{"compound": "MgNb2O6", "space_group": "Amm2", "system": "on the lattice of MgV2O6", "method": "HSE06+BSE", "binding energy of the lowest direct exciton [eV]": 1.850, "energy of the lowest bright exciton [eV]": 3.154, "refractive index at 589 nm with excitons": 1.911}
{"compound": "Ag2SrSe2", "space_group": "I4/mmm, #139", "method": "MN15-L", "calculated band gap [eV]": 1.0}